First-principles data

TASK gives an O vacancy with added NH near the interface of amorphous HfO2 on amorphous InGa3Zn2O8 (in the amorphous InGa3Zn2O8, 0.7 Å away from interface 1) (remark: one site in one model; a metastable level in HSE06; the glass itself may hold the carrier; the passivant doesn't stay bonded at the defect; the same calculation in HSE06 missed its lab check) a transition level above valence band of amorphous InGa3Zn2O8 (+1/0) of 0.22 eV.

TASK predicts that an O vacancy near the interface of amorphous Al2O3 on amorphous InGa3Zn2O8 (2.6 Å into the amorphous InGa3Zn2O8 from interface 1) (remark: one site in one model; a metastable level in HSE06; the same calculation in HSE06 missed its lab check) has a transition level above valence band of amorphous InGa3Zn2O8 (+1/0) of 1.06 eV.